Simulation summary

Q: What does ωB97X-D3(BJ) give for gaseous FeCl(CO)⁺ (quintet, cation of: carbonylchloroiron)?
A: The Hirshfeld charge on the Fe atom is 0.74 e, the Hirshfeld charge on the Cl atom is -0.07 e, the Hirshfeld charge on the carbonyl ligand is 0.33 e, the Hirshfeld spin population on the Fe atom is 3.69, the Hirshfeld spin population on the Cl atom is 0.26 and the Hirshfeld spin population on the carbonyl ligand is 0.05.

Task: estimate the rev-vdW-DF2//r²SCAN+rVV10 result for the reaction Si(nPr)(OMe)3 → Si(nPr)(OMe)2* + OMe* (Si(nPr)(OMe)3 = trimethoxy(propyl)silane) on bare TiN(100) surface (supercell area of 1.16 nm²) (remark: r2SCAN+rVV10 missed its lab check on barriers; crowded by its periodic images).
Answer: activation barrier (from the adsorbed state) 0.89 eV and transition-state energy (relative to the separated reactants) -1.04 eV

Q: What does PBE0-D3(BJ)/SMD//B3LYP-D4 with no outer waters give for the ligand-exchange equilibrium [Hf(OH)4(H2O)2] + C3H4O4 ⇌ [Hf(C3H2O4)(OH)2(H2O)3] + H2O in water (ligand, in any protonation state: malonate) (remark: not checked against measurements, and ωB97M-V/SMD's mean absolute error on binding constants is 8.1 log units)?
A: The log10 of the equilibrium constant at 25 °C is 8.8.

Task: estimate the DFT (r2SCAN) result for vacancy-mediated C diffusion on the O sublattice in monoclinic HfO2 [P21/c, #14] (path: the lowest for long-range travel along one line, charge 0) (remark: not checked against measurements).
Answer: migration barrier 2.79 eV, migration volume (positive if pressure raises the barrier) 12.0 Å³, slope of the migration barrier with tensile biaxial strain in the (001) plane 58 meV/% and slope of the migration barrier with tensile strain under uniaxial stress along [100] -210 meV/%

Task: estimate the hybrid DFT (HSE06) result for P at an interstitial site in monoclinic HfZrO4 [P21, #4] (ordered alloy) (remark: a lower state may be missing; this method missed its lab check).
Answer: highest stable charge 5 e

Q: What does a collision-limit estimate on r²SCAN-D4//PBE0-D3(BJ) give for the gas-phase reaction ZnMe(NEtMe) → ZnMe + NEtMe (remark: not checked against measurements)?
A: The log10 of an upper bound on the high-pressure rate constant in s⁻¹ (200 °C) is -11.7, the log10 of an upper bound on the high-pressure rate constant in s⁻¹ (300 °C) is -6.4 and the log10 of an upper bound on the high-pressure rate constant in s⁻¹ (400 °C) is -2.7.

Q: What does r²SCAN molecular dynamics give for one impact of a neutral 14.3 eV Xe atom on clean Pt(111) surface (45° off normal, 0 K slab, initial line of flight 1.84 and 1.91 Å from two Pt atoms of the top layer, depth z positive into the slab from the outermost host atom) (remark: one trajectory, not a mean)?
A: The distance from the projectile to its nearest atom (at 90.2 fs) is 2.22 Å, the distance from the projectile to its nearest atom (at 108.2 fs) is 2.15 Å, the distance from the projectile to its nearest atom (at 116.3 fs) is 2.10 Å, the distance from the projectile to its nearest atom (at 129.3 fs) is 2.28 Å, the distance from the projectile to its nearest atom (at 170.5 fs) is 3.24 Å and the distance from the projectile to its nearest atom (at 210.8 fs) is 3.87 Å.

Q: What does r²SCAN+rVV10 give for a shorted capacitor of tetragonal (P4mm) KNbO3 (001) between Al(001) electrodes (16 cation planes thick, ending in NbO2 below and KO above, fcc Al strained to fit the film, abrupt single-domain model, at the bottom electrode) (remark: this method missed its lab check; an electrode reconstructed; sensitive to the k-mesh; carriers spilled into the film in r2SCAN+rVV10, so barriers and fields reflect a pinned band edge, not the interface; includes any change in the interface's bonding)?
A: The change in the electron barrier on polarization switching (pointing away from the electrode minus toward it) is 0.03 eV, the change in the electron barrier on polarization switching (pointing away from the electrode minus toward it, scaled to a thick film) is 0.04 eV and the effective screening length is 0.004 Å.